Calculated properties

When Ta2ZrS2Se4 (P3m1) is calculated with OFR2, the power reflection coefficient at 589 nm is 25.29 %, the RI at 589 nm is 2.948, the optical constant k at λ = 589 nm is 0.445, the RI at 193 nm is 1.986 and the optical constant k at λ = 193 nm is 2.083.
We ran DFT (r2SCAN) on AgCd2GaO4 (Ama2) and found that its power reflection coefficient at 589 nm is 11.87 %, its RI at 589 nm is 1.957, its optical constant k at λ = 589 nm is 0.372, its RI at 193 nm is 1.866 and its optical constant k at λ = 193 nm is 0.649.
We ran DFT (PBEsol) on CrMoIr2 (P2/m) and found that its power reflection coefficient at 589 nm is 64.05 %, its RI at 589 nm is 5.174 and its RI at 193 nm is 1.028.
When Ti3InN (Pm-3m) is calculated with MN15-L, the power reflection coefficient at 589 nm is 52.38 %, the RI at 589 nm is 4.780, the optical constant k at λ = 589 nm is 2.596, the RI at 193 nm is 1.498 and the optical constant k at λ = 193 nm is 2.645.
When MnFe4Pd4Ni (P4mm) is calculated with DFT (r2SCAN), the power reflection coefficient at 589 nm is 59.80 %, the optical constant k at λ = 589 nm is 3.652, the RI at 193 nm is 1.019 and the optical constant k at λ = 193 nm is 1.848.
We ran DFT (PBEsol) on FeCo4Zn5 (P4/mmm) (remark: doubtful: it relaxed to a cell whose proportions differ from the given one's by over 8%) and found that its power reflection coefficient at 589 nm is 60.03 %, its RI at 589 nm is 2.199, its optical constant k at λ = 589 nm is 3.432, its RI at 193 nm is 1.357 and its optical constant k at λ = 193 nm is 2.186.
When HgO (Pnma) is measured, the refractive index is 2.5 (293 K). When HgO (P63mc) is calculated with DFT (PBEsol), the power reflection coefficient at 589 nm is 23.93 %, the RI at 589 nm is 2.430, the optical constant k at λ = 589 nm is 1.006, the RI at 193 nm is 2.032 and the optical constant k at λ = 193 nm is 0.610.
We ran DFT (r2SCAN) on MnZn12 (Im-3) (on the lattice of MnAl12) and found that its power reflection coefficient at 589 nm is 81.49 %, its RI at 589 nm is 1.935, its optical constant k at λ = 589 nm is 5.761, its RI at 193 nm is 0.326 and its optical constant k at λ = 193 nm is 1.767.
When GaAlNSb (P3m1) is calculated with DFT (r2SCAN), the power reflection coefficient at 589 nm is 15.22 %, the RI at 589 nm is 2.057, the optical constant k at λ = 589 nm is 0.600, the RI at 193 nm is 1.557 and the optical constant k at λ = 193 nm is 2.366.
When D022 VAl3 (+1.2% shear strain between [100] and [001]) is calculated with r²SCAN-L, the power reflection coefficient at 589 nm is 55.79 %, the RI at 589 nm is 5.326, the optical constant k at λ = 589 nm is 2.858, the RI at 193 nm is 0.941 and the optical constant k at λ = 193 nm is 3.129.
We ran hybrid DFT (HSE06) on Rb2AgLuF6 (Fm-3m) and found that its power reflection coefficient at 589 nm is 3.275 %, its RI at 589 nm is 1.442, its optical constant k at λ = 589 nm is 0.000, its RI at 193 nm is 1.543 and its optical constant k at λ = 193 nm is 0.019.
We ran EV93 on W3CrO12 (I4mm) (on the lattice of W3MoO12) and found that its power reflection coefficient at 589 nm is 29.12 %, its RI at 589 nm is 2.652, its RI at 193 nm is 0.948 and its optical constant k at λ = 193 nm is 1.261.